Simulation summary

| compound | space group | method | lattice constant a [Å] | unit cell dimension b [Å] | c [Å] | mass per unit volume [g/cm³] | nearest-neighbor distance averaged over all atoms [Å] | interaxial angle β in the conventional cell [deg] |
|---|---|---|---|---|---|---|---|---|
| MnMgO2 | P21/m | r²SCAN | 7.429 | 3.053 | 7.518 | 4.598 | 2.121 | 109.5 |